Ti8O13 (space group P-1) was studied in DFT-r2SCAN, where its volumetric mass density equals 4.28 g/cm3, its decomposition energy (negative if stable) equals 72 meV/atom, its E$_{coh}$ equals 6.69 eV per atom and its N(E$_F$) equals 0.18 per eV per atom.
Within r2SCAN+rVV10, Ba2Au3Si (space group Imm2) is found to have a magnetic moment per atom of 0.00 Bohr magnetons per atom.
A15 Mo$_3$Pt (310) was studied in DFT-r2SCAN, where its γ$_{surf}$ equals 2.93 J/m^2.
Ti$_3$PdAl$_4$ (space group P4/mmm, No. 123) was studied in DFT-r2SCAN, where its volumetric mass density equals 4.75 g/cm3, its decomposition energy (negative if stable) equals 19 meV/atom, its E$_{coh}$ equals 4.63 eV per atom and its N(E$_F$) equals 0.62 per eV per atom.
Ca$_2$Co$_4$Ge$_3$P (space group P4mm, No. 99) was studied in DFT-PBEsol (remark: the magnetic order is undecided), where its magnetic moment per atom equals 0.04 Bohr magnetons per atom.
SrGeO3 (space group Pm-3m) was studied in DFT-r2SCAN, where its effective hole mass m$_h$* along the direction of smallest mass equals 1.72 m_0, its hole effective mass in the heaviest direction equals 1.72 m_0, its energy separation between the VBM and the opposite-spin valence band edge equals 0.00 eV and its separation ΔE between the top valence band and the next lower band at the hole band edge equals 0.00 eV.
Ti$_3$V$_2$Ge$_3$ (space group P6$_3$/mcm, No. 193) was studied in DFT-r2SCAN, where its shear modulus G equals 91 GPa and its E equals 225 GPa.
Within r2SCAN+rVV10, Ta$_3$W$_2$Mo$_4$ (space group I4/mmm, No. 139) is found to have a volumetric mass density of 14.72 g/cm3, a decomposition energy (negative if stable) of 7 meV/atom, an E$_{coh}$ of 7.48 eV per atom and a N(E$_F$) of 0.38 per eV per atom.
orthorhombic ZnSiN2 (space group Pna21) was studied in an optimally tuned hybrid with spin-orbit coupling, where its calculated band-gap energy equals 5.44 eV.
Within r2SCAN+rVV10, NaMgBO$_3$ (space group C2/c, No. 15) is found to have a volumetric mass density of 3.00 g/cm3, a decomposition energy (negative if stable) of -6 meV/atom and an E$_{coh}$ of 5.62 eV per atom.
MgZn$_2$Se$_3$ (space group Cmc2$_1$, No. 36) (temperature: 600, bands: hse06, carriers: electrons, doping: 19) was studied in r2SCAN's bands fitted to HSE06's (with spin-orbit coupling), where its energy gap E$_g$ of the band structure used, at the HSE06+SOC level equals 2.79 eV.
Within phonons at Γ and the response to a field (r2SCAN), Zn$_2$VN$_3$ (space group Cmc2$_1$, No. 36) is found to have a static dielectric constant used in AMSET of 16.2 and an effective polar-mode energy E$_{po}$ of 73 meV.
Within DFT-r2SCAN, hexagonal Ba2NiRuO6 (space group P63/mmc) is found to have a volume per atom of 13.1 Å^3/atom.
Within r2SCAN+rVV10, ordered AgInTe$_{0.5}$S$_{1.5}$ (space group C2, No. 5) is found to have a max. principal κ$_L$ (300 K, BTE, r2SCAN) of 0.71 W/mK.
Within r2SCANh, chalcopyrite MgGeP$_2$ is found to have a magnetic moment per atom of 0.00 Bohr magnetons per atom.
β-NaGaO$_2$ was studied in DFT-HSE06, where its enthalpy of formation equals -1.94 eV per atom.